DFT results

Task: estimate the DFT-PBEsol result for ScZrSnC [P$\bar{3}$m1].
Answer: elastic constant C$_{33}$ 219.4 GPa, elastic constant C$_{44}$ 75.50 GPa, Voigt-Reuss-Hill Poisson ratio ν$_{VRH}$ 0.228, longitudinal wave speed c$_{L}$ in a polycrystal 5.964 km s⁻¹, shear sound speed (polycrystalline) 3.542 km s⁻¹ and Debye temperature from elastic constants 448.2 K

Task: estimate the DFT-HSE06 result for La$_{2}$BiSb [P4/mmm].
Answer: elastic constant C$_{33}$ 131.4 GPa, elastic constant C$_{44}$ 21.16 GPa, Voigt-Reuss-Hill Poisson ratio ν$_{VRH}$ 0.252, longitudinal wave speed c$_{L}$ in a polycrystal 3.695 km s⁻¹, shear sound speed (polycrystalline) 2.128 km s⁻¹ and Debye temperature from elastic constants 213.8 K

Task: estimate the r2SCAN+rVV10 result for Sn$_{3}$S$_{4}$Te$_{2}$ [P$\bar{3}$m1].
Answer: elastic constant C$_{33}$ 28.33 GPa, elastic constant C$_{44}$ 7.72 GPa and Voigt-Reuss-Hill Poisson ratio ν$_{VRH}$ 0.305

Task: estimate the DFT-PBEsol result for Ti$_{3}$Ru$_{2}$Ga [P4/mmm].
Answer: elastic constant C$_{33}$ 199.1 GPa, elastic constant C$_{44}$ 97.81 GPa, Voigt-Reuss-Hill Poisson ratio ν$_{VRH}$ 0.319, longitudinal wave speed c$_{L}$ in a polycrystal 6.000 km s⁻¹, shear sound speed (polycrystalline) 3.092 km s⁻¹ and Debye temperature from elastic constants 422.8 K

Q: What does DFT-PBEsol give for CdZnAl4O8 [R3m]?
A: The elastic constant C$_{33}$ is 330.9 GPa, the elastic constant C$_{44}$ is 55.60 GPa, the Voigt-Reuss-Hill Poisson ratio ν$_{VRH}$ is 0.331, the longitudinal wave speed c$_{L}$ in a polycrystal is 7.649 km s⁻¹, the shear sound speed (polycrystalline) is 3.841 km s⁻¹ and the Debye temperature from elastic constants is 593.5 K.

Task: estimate the DFT-PBEsol result for Ca$_{2}$Ag [I4/mcm].
Answer: elastic constant C$_{33}$ 43.85 GPa, elastic constant C$_{44}$ 12.60 GPa, intraband plasma frequency ω$_{p}$ (isotropic average) 4.235 eV, unscreened plasma energy in the basal plane 4.268 eV, c-axis Drude plasma frequency 4.168 eV and directionally averaged resistivity–mean free path product 14.82 10⁻¹⁶ Ω m²

Q: What does DFT-PBEsol give for W$_{2}$Al [I4/mcm]?
A: The elastic constant C$_{33}$ is 410.5 GPa, the elastic constant C$_{44}$ is 122.9 GPa, the intraband plasma frequency ω$_{p}$ (isotropic average) is 3.737 eV, the unscreened plasma energy in the basal plane is 2.999 eV, the c-axis Drude plasma frequency is 4.890 eV and the directionally averaged resistivity–mean free path product is 14.54 10⁻¹⁶ Ω m².

Q: What does HSEsol give for BaRuAs [P4/nmm]?
A: The elastic constant C$_{33}$ is 30.87 GPa, the elastic constant C$_{44}$ is 5.68 GPa and the Voigt-Reuss-Hill Poisson ratio ν$_{VRH}$ is 0.247.

Q: What does DFT-PBEsol give for CaPtP [P63/mmc]?
A: The elastic constant C$_{33}$ is 107.7 GPa, the elastic constant C$_{44}$ is 34.46 GPa, the intraband plasma frequency ω$_{p}$ (isotropic average) is 5.405 eV, the unscreened plasma energy in the basal plane is 6.473 eV, the c-axis Drude plasma frequency is 1.958 eV and the directionally averaged resistivity–mean free path product is 13.12 10⁻¹⁶ Ω m².

Task: estimate the optB88-vdW result for Ba$_{2}$CaScSb$_{2}$ [P$\bar{4}$m2].
Answer: elastic constant C$_{33}$ 33.14 GPa, elastic constant C$_{44}$ 8.03 GPa and Voigt-Reuss-Hill Poisson ratio ν$_{VRH}$ 0.295

Q: What does DFT-r2SCAN give for In$_{5}$P$_{2}$As$_{2}$Sb [I$\bar{4}$m2]?
A: The elastic constant C$_{33}$ is 82.77 GPa, the elastic constant C$_{44}$ is 37.45 GPa, the Voigt-Reuss-Hill Poisson ratio ν$_{VRH}$ is 0.285, the estimated Vickers hardness (empirical correlation) is 4.392 GPa, the longitudinal wave speed c$_{L}$ in a polycrystal is 4.288 km s⁻¹ and the shear sound speed (polycrystalline) is 2.349 km s⁻¹.

Q: What does DFT-PBEsol give for BaCuAs [P6$_{3}$/mmc]?
A: The elastic constant C$_{33}$ is 86.89 GPa, the elastic constant C$_{44}$ is 35.55 GPa, the Voigt-Reuss-Hill Poisson ratio ν$_{VRH}$ is 0.244, the longitudinal wave speed c$_{L}$ in a polycrystal is 4.148 km s⁻¹, the shear sound speed (polycrystalline) is 2.413 km s⁻¹ and the Debye temperature from elastic constants is 275.4 K.